[optB86b-vdW on r2SCAN geometries] cubic iridium (space group Fm-3m, no. 225), Os impurity (remark: the same calculation in r2SCAN missed its lab check on differences between solutes): Q_vac (equilibrium, from the most stable site) = 4.88 eV
[optB86b-vdW on r2SCAN geometries] hexagonal osmium (space group P63/mmc, no. 194), Au impurity (remark: the same calculation in r2SCAN missed its lab check on differences between solutes): Q_vac (equilibrium, from the most stable site) = 5.79 eV
[optB86b-vdW on r2SCAN geometries] cubic tantalum (space group Im-3m, no. 229), Li impurity (remark: the same calculation in r2SCAN missed its lab check on differences between solutes): Q_vac (equilibrium, from the most stable site) = 3.76 eV
[PBEsol on r2SCAN geometries] cubic copper (space group Fm-3m, no. 225), Sb impurity (remark: the same calculation in r2SCAN missed its lab check on differences between solutes): Q_vac (equilibrium, from the most stable site) = 1.70 eV